First-principles data

| Formula | Symmetry | Case | Method | Theoretical bandgap energy [eV] |
|---|---|---|---|---|
| orthorhombic ThCa₂S₄ | Cmmm, No. 65 | -1.5% strain applied along the [001] axis | PBE0+SOC | 3.96 |